DFT (r2SCAN) gives an O atom (neighbours Ga at 1.84 Å (which has 4 O), Ga at 1.85 Å (4 O), Zn at 2.06 Å (5 O); H at 2.27 Å; 2.27 Å from the defect) at an O vacancy holding one H (charge -1; as H on metal; the missing O was bonded to 3 In; nearest metals In at 1.9 Å, In at 1.9 Å, In at 2.0 Å, Zn at 2.9 Å and Ga at 3.5 Å) in amorphous InGaZnO4 generated with a cooling rate of 3 K/ps (remark: not checked against measurements; a learned potential made the glass; metals trap two of the electrons, and in HSE06 such forms are almost never as stable as charge +1; includes a lasting rearrangement of the glass; without the cell's charged background, about 0.2 eV higher per unit of positive charge; with the core hole its sign may differ) an initial-state O 1s binding-energy shift (relative to its element's mean in the defect-free film) of -0.08 eV and an initial-state O 1s binding-energy shift (relative to the same atom without the defect) of -0.70 eV.
PBE0-D3(BJ)/SMD//B3LYP-D4 predicts that hydrolysis of the Ge–O bond in the GeO2 cluster model GeCl2(OH)-OGeH3 by H2O in aqueous solution (associative mechanism, in pure water, 3 extra water molecules treated explicitly) (remark: this method missed its lab check; the change with temperature is unreliable) has a log10 of the Eyring rate per bond in s⁻¹ (80 °C, in pure water) of 6.7 and a log10 of the Eyring rate per bond in s⁻¹ (160 °C, in pure water) of 6.3.
RPBE gives the Rh adatom on the Al-terminated (111) surface of CsCl-type RhAl (most stable termination, unreconstructed) (remark: not checked against measurements; this ideal face wouldn't be stable in equilibrium) an effective formation energy (against the bulk, stoichiometric crystal at 300 °C) of 0.13 eV.
PBE0-D3(BJ)//ωB97X-D3(BJ) predicts that the unimolecular gas-phase decomposition of TaF3(OH) to TaF3 + OH (remark: not checked against measurements) has a bond dissociation energy at 0 K of 4.75 eV.
a mean-field microkinetic model on RPBE//rev-vdW-DF2 (worse than guessing on published processes) predicts that thermal atomic layer deposition of Al3Ti on the aluminum-terminated (110) surface of Al3Ti from Ti(CH3CH(CH3)O)4, Al(CH3)3 and H2 pulsed in that order (doses: 10 Pa for 2 s then 100 Pa for 10 s then 100 Pa for 10 s, with 5 s purges) (remark: this model missed its lab check; the model has no sink for the precursor's carbon, so any that stays limits growth; saturation is unsure, as dense layers rebuild the surface; no growth of Al3Ti; that may be false, as this functional puts deposition too far uphill; not yet steady) has a net Al growth per cycle (200 °C) of -0.11 atoms/nm² and a net Ti growth per cycle (200 °C) of 0.00 atoms/nm².
DFT (r2SCAN) predicts that gold incorporated on the indium sublattice in bixbyite indium sesquioxide (net charge 0, at the In lattice position having 6 O atoms 2.13 to 2.23 Å away) (remark: such values missed their lab check, which had only other elements) has an initial-state In 3d binding-energy shift from the perfect crystal (mean over 2 atoms 3.3 Å from the defect's centre) of 0.18 eV, an initial-state In 3d binding-energy shift from the perfect crystal (mean over 4 atoms 3.5 Å from the defect's centre) of -0.12 eV, an initial-state In 3d binding-energy shift from the perfect crystal (mean over 2 atoms 3.7 Å from the defect's centre) of 0.11 eV, an initial-state In 3d binding-energy shift from the perfect crystal (one atom 3.8 Å from the defect's centre) of 0.08 eV and an initial-state In 3d binding-energy shift from the perfect crystal (mean over 2 atoms 3.9 Å from the defect's centre) of -0.20 eV.
scalar-relativistic Hartree-Fock predicts that an isolated pair of neutral Na and Ni atoms (lowest electronic state found, relative to the separate atoms) (remark: not checked against measurements) has an interaction energy (0.45 Å apart) of 825.0 eV, an interaction energy (0.5 Å apart) of 603.0 eV, an interaction energy (0.6 Å apart) of 345.0 eV, an interaction energy (0.7 Å apart) of 211.0 eV, an interaction energy (0.8 Å apart) of 132.3 eV and an interaction energy (0.9 Å apart) of 82.51 eV.
ωB97M(2)//PBE0-D3(BJ) predicts that the gas-phase reaction W(NtBu)2(OEt)2 → W(NtBu)2(OEt) + OEt (remark: not checked against measurements) has a bond dissociation enthalpy at 298 K of 429.5 kJ/mol.
RPBE on r2SCAN+rVV10 geometries predicts that a shorted capacitor of tetragonal (P4mm) PbTiO3 (001) between Pd(001) electrodes (16 cation planes thick, ending in TiO2 below and PbO above, fcc Pd strained to fit the film, abrupt single-domain model, at the bottom electrode) (remark: the same calculation in r2SCAN+rVV10 missed its lab check; carriers spilled into the film in r2SCAN+rVV10, so barriers and fields reflect a pinned band edge, not the interface; includes any change in the interface's bonding) has a change in the electron barrier on polarization switching (pointing away from the electrode minus toward it) of 1.09 eV.
B2GP-PLYP-D3(BJ)//ωB97X-D3(BJ) predicts that the gas-phase dissociative ionization e⁻ + InCl(NMe2) → In(NMe2)⁺ + Cl + 2 e⁻ (remark: not checked against measurements) has a thermochemical threshold energy at 0 K of 9.23 eV.
r2SCAN+rVV10//rev-vdW-DF2 predicts that RuH(PF2)2 on Ru(0001) (remark: the same calculation in rev-vdW-DF2 missed its lab check; some starts fell apart, so it may be short-lived) has a formation energy (against Ru(s), HF(g), PH3(g) and H2(g)) of -5.50 eV.
harmonic transition-state theory on rev-vdW-DF2 gives cyclo[C(CH2CH3)(O)CHCHCHCHCH]* → cyclo[C(CH2CH3)(O)CCHCHCHCH]* + H* on Mo(321) (remark: this method missed its lab check on barriers) a log10 of the forward rate constant in s⁻¹ (200 °C) of 5.3, a log10 of the forward rate constant in s⁻¹ (300 °C) of 6.7, a log10 of the forward rate constant in s⁻¹ (400 °C) of 7.7 and a log10 of the backward rate constant in s⁻¹ (300 °C, per site at unit coverages) of 3.5.
B2GP-PLYP-D3(BJ)//ωB97X-D3(BJ) predicts that the gas-phase dissociative electron attachment e⁻ + SnCp(OH) → Sn(OH) + Cp⁻ (remark: not checked against measurements) has a thermochemical threshold energy at 0 K of 0.98 eV.
harmonic transition-state theory on rev-vdW-DF2 gives the dissociation of CH2C(CH)CH* into CHC(CH)CH* and H* on Si-terminated hexagonal MoSi2(10-11) (remark: this method missed its lab check on barriers; a much lower path may exist) a log10 of the forward rate constant in s⁻¹ (200 °C) of 3.7, a log10 of the forward rate constant in s⁻¹ (300 °C) of 5.3, a log10 of the forward rate constant in s⁻¹ (400 °C) of 6.4 and a log10 of the backward rate constant in s⁻¹ (300 °C, per site at unit coverages) of 5.4.
harmonic transition-state theory on r2SCAN+rVV10//rev-vdW-DF2 gives the dissociation of adsorbed hfac into CF3C(O)CC(CF3)O* and H* on Ir(111) (hfac: hexafluoroacetylacetonate) (remark: the same calculation in rev-vdW-DF2 missed its lab check on barriers) a log10 of the forward rate constant in s⁻¹ (200 °C) of 7.4, a log10 of the forward rate constant in s⁻¹ (300 °C) of 8.5, a log10 of the forward rate constant in s⁻¹ (400 °C) of 9.3 and a log10 of the backward rate constant in s⁻¹ (300 °C, per site at unit coverages) of 6.3.
DFT (r2SCAN) gives cubic indium(III) phosphide (InP) (space group F-43m, No. 216) (sheared along [1-10] on (111), cell otherwise free to relax) a volume change (at 21% shear strain) of -1.5 %, a volume change (at 24.5% shear strain) of -2.1 %, a volume change (at 28% shear strain) of -2.9 %, a volume change (at 31.5% shear strain) of -3.7 %, a volume change (at 35% shear strain) of -4.8 % and a volume change (at 38.5% shear strain) of -6.0 %.
harmonic transition-state theory on optB88-vdW//rev-vdW-DF2 predicts that SiCH3* → CH3* + Si* on the Al-terminated θ-CuAl2(001) surface (remark: the same calculation in rev-vdW-DF2 missed its lab check on barriers) has a log10 of the forward rate constant in s⁻¹ (200 °C) of 3.5, a log10 of the forward rate constant in s⁻¹ (300 °C) of 5.1, a log10 of the forward rate constant in s⁻¹ (400 °C) of 6.2 and a log10 of the backward rate constant in s⁻¹ (300 °C, per site at unit coverages) of 3.2.
rev-vdW-DF2 on r2SCAN+rVV10 geometries gives the reaction Si-O + HF → Si-F + H-O of one molecule with one Si-O bond in Si4O5N2 (amorphous) (minimum over the sampled bonds of this type) (remark: the same calculation in r2SCAN+rVV10 missed its lab check on reaction energies; a learned potential made the glass; the attacked bond doesn't fully break) a reaction energy (from the free gas and the empty glass, negative if favourable) of -1.28 eV.
hybrid DFT (HSE06) predicts that phosphorus incorporated on the sulfur sublattice in zinc-blende ZnS (most stable configuration of each charge state) (remark: not checked against measurements) has a transition level above valence band (+1/0) of 0.65 eV, a pressure coefficient of the transition level's height above the valence band (+1/0) of -94 meV/GPa and a pressure coefficient of the transition level's depth below the conduction band (+1/0) of 157 meV/GPa.
r2SCAN ΔSCF on r2SCAN+rVV10 geometries predicts that a Si atom (in Cl3H2HfO3Si; bonded to O and 3 Cl) of the adsorbed product of the step Hf-O-H* + SiCl4 → Hf-O-SiCl3* + HCl (earlier: HfCl4 binds at O-H and loses Cl as HCl, then H2O replaces the grafted group's Cl with OH, releasing HCl (three times)) on SiO2(101) (α-cristobalite, single SiOH: 4.9 nm⁻²) (coverage = 0.61/nm2) (remark: not checked against measurements; the product may have lower forms) has a core-level Si 2p3/2 binding-energy shift (relative to Si bonded to 4 Cl in gaseous SiCl4) of -1.28 eV, an initial-state part of the Si 2p3/2 shift (relative to Si bonded to 4 Cl in gaseous SiCl4) of -0.72 eV and a final-state (screening) part of the Si 2p3/2 shift (relative to Si bonded to 4 Cl in gaseous SiCl4) of -0.56 eV.
r2SCAN-D4//ωB97X-D3(BJ) gives the gas-phase dissociation NiCl2(OMe2) → NiCl2 + Me2O (remark: not checked against measurements) a bond dissociation energy at 0 K of 0.83 eV.
r2SCAN+rVV10 predicts that an isolated MgO(100) slab of 8 cation planes built from the B1 (Fm-3m) phase (2×2 lateral supercell (A = 35 Å²), top and bottom surfaces each carrying 1 H2O) (remark: not checked against measurements) has a spacing between cation layers 1 and 2 (counted from the surface, mean of both faces) of 2.081 Å, a spacing between cation layers 2 and 3 (counted from the surface, mean of both faces) of 2.100 Å, a spacing between cation layers 3 and 4 (counted from the surface, mean of both faces) of 2.092 Å and a spacing between cation layers 4 and 5 (counted from the surface, mean of both faces) of 2.096 Å.
DFT (r2SCAN) gives a Ga atom (neighbours O at 1.88, 1.89, 1.94, 1.95 and 1.99 Å; nearest metal Ga at 2.90 Å; 2.34 Å from the defect) at interstitial H (charge 0; as H on metal; nearest metals Ga at 1.8 Å, Ga at 2.3 Å, Ga at 2.7 Å, Ga at 3.0 Å and Ga at 3.0 Å) in amorphous Ga2O3 (remark: a learned potential made the glass; this form is never the stable one in HSE06) a net s spin on the atom (in its PAW sphere) of -0.002 electrons, a net p spin on the atom (in its PAW sphere) of 0.000 electrons and a net d spin on the atom (in its PAW sphere) of 0.004 electrons.
LC-ωPBE-D3(BJ)/SMD//B3LYP-D4 predicts that the aqueous cleavage of the Si-C bond of Si(OH)2F-CH2SiH3 (a cluster model of SiC or SiCO) by water (3 further explicit waters, in pure water, associative path) (remark: this method missed its lab check; in ωB97M-V/SMD it lies below a neighboring minimum, so is no barrier from that side) has a Gibbs energy of the first transition state relative to the separated reactants (Si-O forms and 3 H transfers, 25 °C) of 76.5 kJ/mol.